[r²SCAN] Ca₆Mg₅Ag (space group Cmmm, no. 65): cell volume per atom = 30.2 Å³ per atom
[r²SCAN] C36 HfZn₂: volume scaling exponent of the magnetic moment = 0.22, inverse volume compressibility = 122 GPa
[r²SCAN] LaCoCu (space group P2₁/c, no. 14): Cu 3d PDOS per atom integrated over occupied states = 9.7, DOS-weighted average of E − E_F over occupied Cu 3d states = -3.06 eV
[r2SCAN+rVV10] PuCdSb2 (space group P4/nmm): minimum Cd–Sb interatomic distance = 3.01 Å, shortest Sb–Sb bond length = 3.12 Å, minimum Pu–Sb interatomic distance = 3.22 Å
[r²SCAN] LiDySe₂ (space group R-3m, no. 166): Dy 5d PDOS per atom integrated over occupied states = 1.8, Se 4p PDOS per atom integrated over occupied states = 4.9, occupied Se 4p band centre relative to the VBM = -1.89 eV
[r2SCAN+rVV10] HgUI₄ (space group C2/c, no. 15): cell volume per atom = 42.1 Å³ per atom
[r2SCAN+rVV10] C₁₂H₁₁FeNO₅S (space group P-1, no. 2): E_f = -0.33 eV atom⁻¹
[r2SCAN+U] CaNiMoO(PO₄)₂ (space group Pnma, no. 62): pressure coefficient of the band gap dE_g/dP = -11.8 meV/GPa, computed band-gap deformation potential dE_g/d ln V = 0.86 eV, computed logarithmic volume derivative of the minimum direct bandgap = 0.88 eV, volume scaling exponent of the magnetic moment = 0.10, inverse volume compressibility = 72.5 GPa
[r2SCAN with spin–orbit coupling] Sc₂FeGa₈ (space group P4/mmm, no. 123): magneto-crystalline anisotropy energy density K_MCA = -0.17 MJ/m³, magnetocrystalline anisotropy energy = -0.19 meV per magnetic atom
[r2SCAN+U+rVV10] RbCrVI6 (space group P312): I 5p PDOS per atom integrated over occupied states = 5.4, occupied I 5p band centre relative to the VBM = -2.25 eV
[r2SCAN+U] LiFeP₃O₉ (space group P2₁2₁2₁, no. 19): E_f = -2.39 eV atom⁻¹
[r²SCAN] Yb₂(SeO₄)₃ (space group P2₁/c, no. 14): mean Bader charge on ytterbium atoms = 2.31 e, mean Bader charge on selenium atoms = 3.09 e, mean Bader charge on oxygen atoms = -1.16 e
[r²SCAN] SrMg₅Al₂ (space group Immm, no. 71): Al NQCC (absolute value) = 0.846 MHz, highest-frequency Al NQR line = 0.233 MHz
[r²SCAN] Ni4Cu3Ge (space group Pmma): Bader volume averaged over Ni sites = 11.0 Å³, Bader volume averaged over Cu sites = 10.7 Å³, Bader volume averaged over Ge sites = 12.7 Å³
[r²SCAN] Pt₂AuZn₆ (space group Immm, no. 71): E_f = -0.33 eV atom⁻¹
[r²SCAN] Gd2HfO5 (space group Cmcm): largest magnetic moment from the spin density integrated over an atomic sphere = 6.83 Bohr magnetons, energy of the lowest competing magnetic order relative to the lowest altermagnetic order = -3.5 meV per magnetic atom